Simulation summary

Janus SnSSe (P3m1) was studied in PBE+D3(BJ), where its bulk modulus equals 35 GPa.

Li2Mg (Cmcm) (on the lattice of Li2In) was studied in PET-OMat-S (machine-learned potential), where its bulk modulus equals 26 GPa.